RPBE on r²SCAN geometries gives Mo diffusing by the vacancy mechanism in orthorhombic titanium monosilicide (TiSi) [Pnma] (on the Ti site, paired with a V_Ti, axes b < c < a) (remark: not checked against measurements) a solute–vacancy binding energy (positive = attractive) of 0.25 eV. r²SCAN on HSE06 geometries gives the Al_Si-Al_Si complex in zircon-type ZrSiO₄ (charge -1, spin 1/2, about Cs symmetry, nucleus: Zr with 8 O at 2.08 to 2.32 Å, 2.22 Å from the atom with the most spin) (remark: this charge is never the stable one; the isotropic part is numerically unsure by about 3 MHz; the isotropic part lacks core polarization; in a test radical the isotropic part was over 25% off the all-electron value) a ⁹¹Zr isotropic hyperfine coupling constant of 7.58 MHz.